DFT results

Crystal  Case  Functional  Remark  Highest optical phonon frequency at Γ [1/cm]
B20 AlPd  +2% biaxial strain in the (001) plane  r2SCAN meta-GGA  without LO-TO splitting  334